Calculated properties

Within harmonic transition-state theory on r2SCAN+rVV10//rev-vdW-DF2, the elementary step Ir(CH2CHCH2)3* → Ir(CH2CHCH2)2(CH2CCH2)* + H* on NH-covered Ir(111) with 5.6 preadsorbed NH per nm² (1.61 nm² cell) (remark: the same calculation in rev-vdW-DF2 missed its lab check on clean surfaces' barriers; the layer has a lower arrangement that the search missed; the search may have missed a lower arrangement of the layer; may be too fast, as any rise to the separated fragments isn't counted) is found to have a log10 of the rate constant of the forward reaction in s⁻¹ at 200 °C of 5.6, a log10 of the rate constant of the forward reaction in s⁻¹ at 300 °C of 6.8 and a log10 of the rate constant of the forward reaction in s⁻¹ at 400 °C of 7.7. Within harmonic transition-state theory on optB88-vdW//rev-vdW-DF2, the reaction SiH3CH3* → CH3* + SiH3* on Si-terminated Mo3Si(110) precovered with 7.4 CH3 per nm² (1.35 nm² cell) (remark: the same calculation in rev-vdW-DF2 missed its lab check on clean surfaces' barriers; the layer rearranges into a higher form than its reference, and a lower one may exist; the layer has a lower arrangement that the search missed) is found to have a log10 of the rate constant of the forward reaction in s⁻¹ at 200 °C of 3.1, a log10 of the rate constant of the forward reaction in s⁻¹ at 300 °C of 4.8 and a log10 of the rate constant of the forward reaction in s⁻¹ at 400 °C of 6.0. the reaction AlH2(Me-amd)* → AlH(Me-amd)* + H* on Al/Cu-terminated η2-CuAl(001) (axes b < c < a) (Me-amd: N,N'-dimethylacetamidinate) was studied in harmonic transition-state theory on optB88-vdW//rev-vdW-DF2 (remark: the same calculation in rev-vdW-DF2 missed its lab check on barriers; the barrier may be too low, as DFT didn't follow the whole path), where its log10 of the rate constant of the forward reaction in s⁻¹ at 200 °C equals 6.8, its log10 of the rate constant of the forward reaction in s⁻¹ at 300 °C equals 7.9, its log10 of the rate constant of the forward reaction in s⁻¹ at 400 °C equals 8.7, its log10 of the backward rate constant in site⁻¹ s⁻¹ at 300 °C and unit coverages equals 5.3 and its log10 of the reaction probability per gas-surface collision at 300 °C equals 0.0. the NiCl2* + H* → NiCl* + HCl* step on Ni/Si-terminated NiSi(010) in the b < a < c axis setting was studied in harmonic transition-state theory on optB88-vdW//rev-vdW-DF2 (remark: the same calculation in rev-vdW-DF2 missed its lab check on barriers; the surface itself rearranges), where its log10 of the forward rate constant in s⁻¹ at 200 °C, per site at unit coverages equals 0.4, its log10 of the forward rate constant in s⁻¹ at 300 °C, per site at unit coverages equals 2.7, its log10 of the forward rate constant in s⁻¹ at 400 °C, per site at unit coverages equals 4.3 and its log10 of the backward rate constant in site⁻¹ s⁻¹ at 300 °C and unit coverages equals 10.0.